Ta2AgAl3 (P63/mmc) by DFT-r2SCAN => average QTAIM atomic volume of Ta 18.6 Å³, average QTAIM atomic volume of Ag 23.2 Å³, average QTAIM atomic volume of Al 10.1 Å³